Calculated properties

Within PET-MAD-S 1.6 (machine-learned potential), ordered SnPtS₂Te₀.₇₅Se₁.₂₅ (Cm, #8) (remark: doubtful: it includes the strain energy of another functional's geometry) is found to have a ΔH_mix relative to SnPtS₂Se₂ (P3m1) and SnPtS₂Te₂ (P3m1) of 16.43 meV/atom.